crystal  space group  theory  resistivity at 300 K with current parallel to a [μΩ cm]  electrical resistivity along the c axis at 300 K [μΩ cm]
Cu5Si  P-62m  DFT (r2SCAN)  8.2  5.0